Calculated properties

a mean-field microkinetic model on RPBE//rev-vdW-DF2 (worse than guessing on published processes) gives thermal atomic layer deposition of NiSi2 from nickelocene and then SiH2I2 on the silicon-terminated NiSi2(111) surface (doses: 10 Pa for 2 s then 100 Pa for 10 s, with 5 s purges) (remark: this model missed its lab check; growth from the precursor alone may be false; the model has no sink for the precursor's carbon, so any that stays limits growth; some by-products' volatility is assumed; no growth of NiSi2; that may be false, as this functional puts deposition too far uphill) a net Ni growth per cycle at 400 °C of 0.00 atoms/nm² and a net Si growth per cycle at 400 °C of 0.00 atoms/nm².